DFT results

- TiSiC2 (P-4m2): DFT-PBEsol lattice parameter along the a axis 3.178 Å, unit-cell edge length c 4.607 Å, ρ 3.568 g/cm³, average nearest-neighbor distance 1.937 Å
- O1 Pb1, 2D form, +3% in-plane uniaxial strain perpendicular to the shortest lattice vector: DFT-HSE06 calculated VBM–CBM gap 3.4 eV
- In3 Lu1 (#221), (001) plane strained biaxially by -3.6%, remaining dimensions unchanged: DFT-PBEsol average nearest-neighbor distance 3.075 Å, minimum first-shell distance around Lu 3.075 Å, distance from lutetium to the furthest atom in its first coordination sphere 3.132 Å
- Pt1 S4 Ti1 (#10): DFT-HSE06 calculated VBM–CBM gap 1.2 eV